| formula | space group | functional | result |
|---|---|---|---|
| CsCoRhF₆ | Imma | r²SCAN+U | Co quadrupolar coupling magnitude 98.2 MHz; highest Co NQR frequency 21.0 MHz; electric field gradient Vzz at Rh 5.92 ×10²¹ V/m²; EFG asymmetry parameter η at the Rh site 0.02 |
| CaY₂Sb₂ | P4/mbm | r²SCAN+rVV10 | shear modulus of elasticity 41.7 GPa; elastic modulus 102 GPa; lateral contraction ratio ν 0.22; crystallographic density Dx 5.37 g/cm³; bulk modulus under hydrostatic loading 61.2 GPa; universal anisotropy factor AU 0.03 |
| V₂NiPt₅ | Pbam | DFT (r2SCAN) | V 3d partial density of states at the Fermi level per eV per V atom 1.63; Ni 3d partial density of states at the Fermi level per eV per Ni atom 1.13; Pt 5d partial density of states at the Fermi level per eV per Pt atom 0.53 |
| SnGeSe₂ | P2₁/m | r²SCAN+rVV10 shifted to the HSE06 gap | zero-frequency electronic refractive index 3.72; electronic contribution to the dielectric constant 13.8; optical constant n at 589 nm 4.85; optical anisotropy Δn in the long-wavelength limit 0.228; birefringence at 589 nm 0.817; threshold energy for direct absorption of 1 per micrometer 1.35 eV |